Calculated properties

ordered InP0.5Sb0.5 in P-4m2, +1.2% shear, axes [100] and [001] by PET-OMat-S (machine-learned potential) → lowest optical phonon at the zone centre (negative if imaginary) 51.24 cm⁻¹